We ran r2SCAN on In5S7 (space group C2/m) and found that its ε2^inter(0.5 eV) is 1.3, its ε2^inter(0.75 eV) is 2.1, its ε2^inter(1 eV) is 2.8, its ε2^inter(1.25 eV) is 3.1, its ε2^inter(1.5 eV) is 1.0 and its ε2^inter(2 eV) is 2.7.
We ran r2SCAN on Ba8Ir2Au (space group C2/m, no. 12) and found that its ρλ figure of merit along the worst transport axis is 57.8 ×10⁻¹⁶ Ω m².
We ran r2SCAN on LiPb2IO6 (space group C2/m, no. 12) and found that its V/N is 12.9 Å³/atom.
We ran HSE06 on Ni6Ir2Si (space group C2/m, no. 12) and found that its calculated energy gap is 0.00 eV.